First-principles data

1. MnHgSe2 [Cm], +2% uniaxial strain along [001]: DFT-PBE net magnetization 0.00 μ_B/atom
2. TiNi₄Al [F4̄3m], under biaxial strain of -2.4% in the (001) plane, other dimensions fixed: DFT-r2SCAN DOS within ~0.2 eV of EF 0.745 states/eV per atom, E_strain 20.98 meV per atom, avg. in-plane stress (+ = tension) -11.97 GPa
3. ordered PtGe₀.₂₅Si₀.₇₅ [P2₁/m], at 10 GPa: DFT-PBE DOS within ~0.4 eV of EF 0.167 states/eV per atom
4. Ba₃ZrTi₂O₉ [Cmm2], at 7.5 GPa: DFT-PBEsol calculated lowest direct band-gap energy E_dir 2.416 eV
5. cubic magnesium dioxide, biaxial ε∥ = +1%, (110) plane: DFT (LDA) mass density 3.385 g/cc, nearest-neighbor distance averaged over all atoms 1.671 angstrom, shortest O–X distance (X in the first shell) 1.477 angstrom, maximum first-shell O–neighbour separation r_max 1.478 angstrom, relative change in the (110) interplanar spacing -0.642 % [experimental value: unstrained MgO2 (Pa-3): density = 3.3 g/cm³]
6. NbWC [P3m1]: DFT-PBEsol mean atomic volume 13.0 Å³/atom
7. Hf₅Al₂C₃ [R3̄m], at 8 GPa: DFT-r2SCAN DOS within ~0.2 eV of EF 0.256 states/eV per atom
8. palmierite-type strontium orthovanadate: DFT-r2SCAN electron band mass 2.19 m_e
9. aluminum orthoniobate [I4̄m2]: SevenNet-l3i5 (machine-learned potential) GH 57.74 GPa, VRH-averaged elastic modulus E 155.6 GPa, elastic modulus C11 304.6 GPa, elastic modulus C12 115.9 GPa, elastic modulus C13 124.9 GPa, elastic modulus C33 212.2 GPa
10. ordered Ge₀.₂₅Si₀.₇₅ [Pmc2₁], +4.5% shear deformation between [001] and [100]: MS2 E_strain 6.849 meV per atom, shear stress τ 2.370 GPa
11. SnSiN₂O [Cc]: DFT-PBEsol incompressibility 70 GPa
12. ordered Ga₀.₇₅Al₀.₂₅N [Amm2], ε = +2% along [010], all other strain components zero: DFT-r2SCAN direction-averaged hole mass mh (harmonic mean) 0.474 m_e, E_strain 5.161 meV per atom, uniaxial normal stress (compression negative) 7.418 GPa